1. TaC [F-43m], +2.25% shear strain between [001] and [110]: PET-MAD-S 1.6 (machine-learned potential) (remark: without LO-TO splitting) highest phonon wavenumber at q = 0 (without LO–TO splitting) 643 cm^-1
2. TaWMoN3 [R3, no. 146]: SevenNet-0 (machine-learned potential) (remark: without LO-TO splitting) highest phonon wavenumber at q = 0 (without LO–TO splitting) 446 cm^-1